Computed values

At the RPBE level, Ti substituting for Al at the Σ3 (112)[1-10] symmetric tilt grain boundary in RuAl with the CsCl structure (one impurity atom per 0.87 nm²) (remark: not checked against measurements) shows an energy of the solute at its most stable segregation site minus that on a substitutional site in bulk RuAl of -0.10 eV.